First-principles data

[DFT-r2SCAN] Ti4MgN2(130) slab [Cmcm, orthorhombic]: adsorption energy of Cl by r2SCAN = -2.816 eV
[DFT-r2SCAN] Ti8N5 [P-4m2, tetragonal] (remark: −2.98 eV on another face): adsorption energy of Cl by r2SCAN = -2.70 eV
[DFT-r2SCAN] TiAl2Si [I4/mmm], (112) surface: adsorption energy of Cl by r2SCAN = -1.319 eV
[DFT-r2SCAN] Cu2RuY3(110) slab [P4/mmm, tetragonal], slab: large: adsorption energy of Cl by r2SCAN = -2.89 eV, adsorption energy of OH by r2SCAN = -2.33 eV, adsorption energy of Cl less that of OH by r2SCAN = -0.561 eV
[DFT-r2SCAN] Pb8Mn11(001) slab [Pnma, orthorhombic]: adsorption energy of Cl by r2SCAN = -1.90 eV
[DFT-r2SCAN] Nb5TiC6(111) slab [C2/m, monoclinic]: adsorption energy of Cl by r2SCAN = -2.03 eV
[DFT-r2SCAN] Ti4N5(211) slab [I4/m, tetragonal], slab: large: adsorption energy of Cl by r2SCAN = -2.76 eV, adsorption energy of OH by r2SCAN = -2.45 eV, adsorption energy of Cl less that of OH by r2SCAN = -0.307 eV
[DFT-r2SCAN] Hf3Te2(001) slab [I4/mmm, tetragonal]: adsorption energy of Cl by r2SCAN = -0.13 eV
[DFT-r2SCAN] BiCu7O12 [Im-3], (100) surface: adsorption energy of Cl by r2SCAN = 0.01 eV
[DFT-r2SCAN] Al8Si(301) slab [I4/mmm, tetragonal]: adsorption energy of Cl by r2SCAN = -1.278 eV
[DFT-r2SCAN] Al3Ni4Si(110) slab [Im-3m, cubic], slab: large: adsorption energy of Cl by r2SCAN = -1.029 eV
[DFT-r2SCAN] TiAsTe [Immm], (011) surface: adsorption energy of Cl by r2SCAN = -0.177 eV